Computed values

a Ga vacancy near the interface of SiO2 on polar GaN (5.9 Å deep in GaN from interface 1, the Ga-polar (0001) face of GaN in contact with SiO2, 4-fold N coordinated) was studied in DFT (r2SCAN) (remark: one site in one model; not converged with the cell's size; an unsure charge correction; the same calculation in HSE06 missed its lab check), where its U_eff (q = -1) equals 0.31 eV and its U_eff (q = -2) equals 0.44 eV. Within r2SCAN ΔSCF on r2SCAN+rVV10 geometries, a Hf atom (in C13H17HfO; bonded to O and 10 C, and to O of the surface) of reacted Hf(MeCp)2Me(OMe) (split into C13H17HfO (on O) and CH3 (on Cu)) on clean (111)-oriented Cu2O surface (at a coverage of 0.81/nm²) (remark: not checked against measurements; another termination may be more stable; the surface is metastable, as it has a lower form; includes a rearrangement of the slab; other products may be lower; less sure, as electrons probably drifted into a level that the hole pulls down; less sure for a transition metal in a compound) is found to have a core-level Hf 4f7/2 binding-energy shift (relative to Hf bonded to O and 11 C in gaseous Hf(MeCp)2Me(OMe)) of 0.67 eV and a final-state (screening) part of the Hf 4f7/2 shift (relative to Hf bonded to O and 11 C in gaseous Hf(MeCp)2Me(OMe)) of -1.32 eV. The Cu-Y pair (Cu_i–Y_Hf) in monoclinic hafnium oxide [P21/c] (lowest-energy structure taken separately for each charge) was studied in hybrid DFT (HSE06) (remark: not checked against measurements), where its algebraically smallest eigenvalue of Pij, the elastic dipole tensor, in the +2 charge state with EF at the valence-band edge (positive if the crystal expands) equals 12.7 eV, its intermediate principal value of the elastic dipole tensor (positive = expansive) for charge state +2, Fermi level at the VBM equals 17.4 eV and its highest principal component of the elastic dipole tensor, P_max (charge state +2, Fermi level at the valence band maximum, positive for expansion of the host) equals 24.1 eV. Within PBEsol on HSE06 geometries, the In-Cd pair (InGa–CdGa) in alpha-gallium nitride (charge 0, spin 1/2, about Cs symmetry, nucleus: In with 4 N at 2.10 to 2.11 Å, part of the defect, 5.15 Å from the atom with the most spin) is found to have a ¹¹⁵In nuclear quadrupole coupling constant of 42.9 MHz and a Voronoi spin population of the atom of 0.004 electrons. a parallel bilayer of GaSe-type AlSe on GaSe in AbbA BccB stacking (sites lettered from the bottom, anions in capitals, strained to a common lattice) was studied in HSE06 on r2SCAN+rVV10 geometries (remark: not checked against measurements), where its VBM relative to the vacuum level above (at 0.18 of the way from Γ to K) equals -6.032 eV, its layer-resolved VBM weight (layer 1, numbered bottom to top) equals 60 %, its layer-resolved VBM weight (layer 2, numbered bottom to top) equals 40 %, its CBM at M vs. vacuum (top surface) equals -3.729 eV, its CBM weight on layer 1 from the bottom equals 10 % and its CBM weight on layer 2 from the bottom equals 90 %. outward diffusion of H at the TiN(100) surface (least strongly bound atom of the H adlayer (9.8 nm⁻², 7 per cell), from its lowest-energy site within 2.15 Å below the surface to its lowest-energy adsorption site, other adatoms remaining on the surface) was studied in RPBE on rescaled rev-vdW-DF2 geometries (remark: not checked against measurements; metastable, as a structure with two adatoms bonded lies lower; the saddle leads to a state with another adatom moved; not the effective barrier, as the route passes a lower minimum that would trap the atom), where its energy of the saddle point relative to the starting site, without zero-point energy equals 0.84 eV. Within LAK on r2SCAN geometries, an O atom (bonded to 3 Ga; 3.65 Å from the defect) at interstitial H (charge +1; as a hydroxyl; nearest metals Zn at 2.3 Å, Ga at 2.3 Å, Zn at 2.4 Å, Ga at 2.6 Å and Ga at 2.6 Å) in amorphous Ga-Zn oxide (Ga:Zn = 1:1) (remark: such values missed their lab check; a learned potential made the glass) is found to have a ¹⁷O quadrupolar coupling constant C_Q of 5.74 MHz. Within DFT-PBEsol, Pca2₁ ZrO2 with 6.25% Sn on the cation sites (Zr30Sn2O64 SQS (one configuration), (001) film strained biaxially by -2%, collective polarization reversal, anions crossing the cation planes, Pbcm-mediated) (remark: not checked against measurements) is found to have an energy of the polarization-reversed state with respect to the starting state, for a fixed dopant arrangement of 0.2 meV per formula unit and a spontaneous polarisation along c, taken as half the switched charge of 65.9 μC/cm². Within r2SCAN+rVV10, one Cs atom on free-standing monolayer 1H-MoS2 with Nb in place of one Mo (where it lands, in a periodic sheet of 81 atoms) is found to have a top filled electronic level, measured from the vacuum level on the side where the atom sits of -4.88 eV and an absolute LUMO level on the vacuum scale, atom side of -3.13 eV. Within DFT (r2SCAN), an O atom (bonded to 4 In; 2.51 Å from the defect) at interstitial H (charge -1; as H on metal; nearest metals In at 1.9 Å, In at 2.2 Å, In at 2.7 Å, In at 2.8 Å and Ga at 2.9 Å) in amorphous In-Ga-Zn oxide (In:Ga:Zn = 3:2:1) (remark: not checked against measurements; a learned potential made the glass; usually not the lowest form at this charge; without the cell's charged background, about 0.2 eV higher per unit of positive charge; with the core hole its sign may differ) is found to have an initial-state ΔBE(O 1s) vs. the O mean in the defect-free film of 0.58 eV and an O 1s BE shift (initial state only, same atom, defective minus pristine) of 0.11 eV. Within rev-vdW-DF2, the reaction CHCCCO* → CHCC* + CO* on Ir(100) (remark: not checked against measurements) is found to have an energy change of the surface reaction, each species adsorbed on its own of -0.63 eV. a short-circuited SrVO3(001)/ZrO2(001)/SrVO3(001) capacitor with a polar Pca2_1 film and SrO-terminated electrodes (film thickness 8 cation planes, cubic perovskite SrVO3 matched to the film, single-domain model with abrupt interfaces, polarization counted from cubic fluorite) was studied in RPBE on r2SCAN+rVV10 geometries (remark: the same calculation in r2SCAN+rVV10 missed its lab check; the electrode is strained by up to 6.3%; sensitive to spin; includes any change in the interface's bonding), where its electron barrier with polarization pointing away from the electrode minus that with it pointing toward the electrode equals -0.60 eV. An O atom (bonded to 4 In; 3.90 Å from the defect) at an O vacancy holding one H (charge -1; as H on metal; the missing O was bonded to 3 In and 1 Zn; nearest metals In at 2.1 Å, In at 2.1 Å, In at 2.4 Å, Zn at 2.4 Å and Zn at 3.0 Å) in InGaZnO4 in the amorphous state was studied in DFT (r2SCAN) (remark: such values missed their lab check; a learned potential made the glass; it may ionize in a larger cell; metals trap two of the electrons, and in HSE06 such forms are almost never as stable as charge +1), where its ¹⁷O quadrupolar coupling constant C_Q equals 3.14 MHz and its ηQ equals 0.72. Within r2SCAN ΔSCF, C on O's site next to W on Hf's site in HfZrO4 [Pc] (polar orthorhombic phase, Hf and Zr in alternate (001) planes, charge -2, on the O site with 2 Hf at 2.13 to 2.25 Å and 2 Zr at 2.13 to 2.26 Å, atom: W with 1 C at 1.87 Å and 5 O at 2.10 to 2.21 Å, part of the defect) (remark: such values missed their lab check, which had only other elements) is found to have a W 4f binding energy minus that of tungsten substituting for hafnium in charge state +2 of -4.57 eV, an initial-state component of the W 4f XPS chemical shift, referenced to tungsten substituting for hafnium in the +2 charge state of -4.22 eV and a final-state component of the W 4f CLS (vs. W_Hf with q = +2) of -0.35 eV. Within PBEsol ΔSCF on r2SCAN+rVV10 geometries, a surface Si atom (bonded to 3 Si, and to Ta of the adsorbate; 0.2 Å below the adsorbate-free surface's top heavy atom) beside reacted Ta(NtBu)(NEt2)3 (split into C12H29N3Ta (on Si) and C4H10N (on Si)) on pristine p(2×2)-reconstructed Si(100) with buckled dimers (at a coverage of 0.42/nm²) (remark: its lab check passed, but had no case like this; other products may be lower) is found to have a Si 2p3/2 binding energy (referenced to the vacuum level of the adsorbate-free surface, calibrated to one measured line) of 104.50 eV and a Si 2p3/2 relative binding energy (substrate line set to zero) of 0.16 eV. An O atom (bonded to 3 In; 3.30 Å from the defect) at an O vacancy holding one H (charge -1; as H on metal; the missing O was bonded to 3 In; nearest metals In at 1.8 Å, In at 2.1 Å, In at 2.7 Å, In at 3.5 Å and In at 3.6 Å) in a-In-Zn-O (cation ratio In:Zn = 2:1) was studied in DFT (r2SCAN) (remark: such values missed their lab check; a learned potential made the glass; it may ionize in a larger cell; metals trap two of the electrons, and in HSE06 such forms are almost never as stable as charge +1), where its ¹⁷O quadrupolar coupling constant C_Q equals 5.86 MHz and its ηQ equals 0.64. the reactant complex of the gas-phase protolysis Nb((CH3)3CN)(N(CH3)2)3 + CH3OH → Nb((CH3)3CN)(N(CH3)2)2(CH3O) + HN(CH3)2 (singlet) was studied in ωB97M-V//ωB97X-D3(BJ) (remark: not checked against measurements), where its enthalpy change from the free reactants at 298 K equals -30.2 kJ mol⁻¹. a regular As-As bond with added 2 F near the interface of Al2O3 on As-terminated GaAs(001) (1.0 Å into the GaAs from interface 1, the upper As-terminated (001) face of GaAs against Al2O3) was studied in DFT (r2SCAN) (remark: one site in one model; shallow levels aren't counted; the passivant doesn't stay bonded at the defect; the defect moves or rebonds away from this site), where its sole stable charge state within the GaAs band gap equals -2 e. SiH2I2(ad) → SiH2I(ad) + I(ad) on NiSi(111) (Ni/Si-terminated) with dmap precoverage 1.9 nm⁻² (1.54 nm² cell, dmap: 1-dimethylamino-2-propoxide) was studied in rev-vdW-DF2 (remark: the layer has a lower arrangement that the search missed), where its silicon-iodine distance in the activated complex (bond being broken) equals 2.99 angstrom, its modulus of the imaginary harmonic frequency of the transition structure on a rigid slab equals 43 cm^-1, its net Bader charge of the adsorbate at the transition state equals -0.60 e and its ΔZPE‡ (forward) equals 0.00 eV. a free-standing rutile (P42/mnm) TiO2(101) slab with 6 cation layers (2×1 supercell of 50 Å², on each face 1 O sites each replaced by 2 Cl) was studied in PBEsol on r2SCAN+rVV10 geometries (remark: not checked against measurements), where its surface energy σ (mean of both faces, relative to the crystal and free HCl and H2O at 0 K) equals 0.69 J m⁻², its E_sub per substitution of 2 Cl for one O on the pristine slab, using HCl and producing H2O (negative when energetically favoured) equals -1.360 eV and its absolute difference in E_vac between the top and bottom surfaces equals 0.02 eV. The band of the symmetric Ti-O stretch of O bonded to three Ru and Ti (mixed with the Ru-O stretch of O bonded to three Ru and Ti; one mode per cell) at the reacting site after the step TiCl4 → TiCl3* + Cl* on ruthenium(0001) carrying a quarter monolayer of oxygen in hcp hollows, (2×2) (slab model with a cell area of 1.0 nm²) was studied in r2SCAN+rVV10 (remark: not checked against measurements; the product may have lower forms), where its infrared band strength per cell for out-of-plane polarisation equals 70 km/mol. Within TASK on r2SCAN geometries, MgZnO2(Pmc21):Sb_Zn 6.25%, 1.3×10²¹ cm⁻³ (ordered alloy host, neutral periodic dopants, undoped r2SCAN lattice kept, Wyckoff site symmetry m, no SOC) (remark: not checked against measurements; another form is close in energy, and other methods may prefer it; dopant states pin the Fermi level, so the carrier count is an estimate) is found to have a mean energy of the lowest Sb p level in the conduction band (above the valence band edge) of 5.05 eV, a bottom of the lowest Sb p level in the conduction band (above the valence band edge) of 4.79 eV, a top of the lowest Sb p level in the conduction band (above the valence band edge) of 5.44 eV, a filling of the lowest Sb p level in the conduction band of 0.0 % and a share on Sb of the lowest Sb p level in the conduction band of 44 %. Within DFT (r2SCAN), the Ga-Al pair (GaGe–AlGe) in argutite (germanium dioxide) (lowest-energy structure taken separately for each charge) (remark: the pair may not be bound; not checked against measurements) is found to have an algebraically smallest eigenvalue of Pij, the elastic dipole tensor, in the -2 charge state with EF at the valence-band edge (positive if the crystal expands) of 4.8 eV, an intermediate principal value of the elastic dipole tensor (positive = expansive) for charge state -2, Fermi level at the VBM of 5.7 eV and a highest principal component of the elastic dipole tensor, P_max (charge state -2, Fermi level at the valence band maximum, positive for expansion of the host) of 6.2 eV. the gas-phase dissociative ionization e⁻ + Co(CO)(NO)(NMe3) → Co(CO)(NMe3) + NO⁺ + 2 e⁻ was studied in ωB97M-V//ωB97X-D3(BJ) (remark: not checked against measurements; spin-contaminated), where its thermochemical threshold Eth(0 K) equals 10.96 eV. Within B3LYP-D4/C-PCM, the initial intermediate of water attack on the Si-O bond in Si(OH)2F-OSiH3, a cluster model for SiO2, in aqueous solution (4 further explicit waters, in pure water, associative path; at this point: adduct) is found to have a Si-O bond distance (bond to the leaving group) of 1.653 angstrom. Within hybrid DFT (HSE06), N on Si's site near the interface of pseudomorphic Si0.75Ge0.25 on Si(001) (Δz = 7.2 Å into Si from interface 1, site with coordination 4 (all Si)) (remark: one site in one model; this method missed its lab check; includes rebonding) is found to have a trap energy ET − Ev in Si0.75Ge0.25 band-edge reference, vertical transition +1 → 0 of 0.48 eV, an ionic relaxation energy in charge state 0 after a vertical transition from charge state +1 of 0.29 eV, a trap energy ET − Ev in Si0.75Ge0.25 band-edge reference, vertical transition 0 → +1 of -0.24 eV, an ionic relaxation energy in charge state +1 after a vertical transition from charge state 0 of 0.44 eV and a ΔQ (+1/0) of 5.3 amu^½ Å. The reaction O-H* + O-AlMeCl* → (O)2AlCl* + CH4 (later ligand exchange; following O-H* + AlMe2Cl → O-AlMeCl* + CH4; the grafted Al is bonded to one O and one OH of the surface) on hydroxylated hexagonal-phase La2O3 (0001) (OH coverage = 10.0 nm⁻²) (1.20 nm² simulation cell) was studied in transition-state theory on HSE06-D3(BJ)//r2SCAN+rVV10 (remark: r2SCAN+rVV10 missed its lab check on barriers), where its base-10 logarithm of the barrier-crossing rate constant in s⁻¹ at 100 °C equals -11.6, its base-10 logarithm of the barrier-crossing rate constant in s⁻¹ at 200 °C equals -6.4, its base-10 logarithm of the barrier-crossing rate constant in s⁻¹ at 300 °C equals -3.0 and its base-10 logarithm of the barrier-crossing rate constant in s⁻¹ at 400 °C equals -0.7. The F-Mg pair (F_i–Mg_Si) in 4H-silicon carbide [P63mc] (4H polytype, charge +1, C1 but nearly Cs symmetry, local vibrational mode: the 2nd highest of 5, mostly of atoms other than the defect's F and Mg, in a phonon gap) was studied in DFT (r2SCAN) (remark: the ground state's spin is unsure), where its kinetic energy distribution (KED) fraction for one carbon atom 2.23 Å from the defect's magnesium equals 0.33, its kinetic energy distribution (KED) fraction for one carbon atom 2.02 Å from the defect's magnesium equals 0.29, its kinetic energy distribution (KED) fraction for one silicon atom 2.54 Å from the defect's magnesium equals 0.09 and its fraction of the mode's kinetic energy localized on the defect's Mg atom equals 0.04. MoB [I41/amd] was studied in TASK (remark: not checked against measurements), where its product of bulk resistivity and electron mean free path for current along a, with constant mean free path equals 9.27 ×10⁻¹⁶ Ω m², its ρ₀λ product along c (constant mean free path approximation) equals 14.0 ×10⁻¹⁶ Ω m² and its directionally averaged resistivity–mean free path product, constant-λ approximation equals 10.4 ×10⁻¹⁶ Ω m². the loss of one H atom from adsorbed CH3N to the Pt(111) surface, leaving CH2N* and H* was studied in rev-vdW-DF2 (remark: this method missed its lab check), where its activation barrier relative to the adsorbed reactant equals 1.18 eV. Within a collision-limit estimate on ωB97M-V//PBE0-D3(BJ), the gas-phase reaction Ti(OMe)3(OSiMe3) → Ti(OMe)3 + OSiMe3 (remark: not checked against measurements; unsure, as CCSD(T) disagrees) is found to have an upper bound on log10(k∞/s⁻¹) at 200 °C of -30.1, an upper bound on log10(k∞/s⁻¹) at 300 °C of -21.3 and an upper bound on log10(k∞/s⁻¹) at 400 °C of -15.2. The reaction Ni* + Cl* + Hacnac(g) → Ni(acnac)* + HCl(g) (acnac = 4-iminopent-2-en-2-olate) at a top Ni atom (originally bonded to 5 Cl) on NiCl2 (10-14) (in-plane supercell area: 1.44 nm2) was studied in RPBE//r2SCAN+rVV10 (remark: not checked against measurements), where its reaction energy of the ligand uptake step equals 0.85 eV.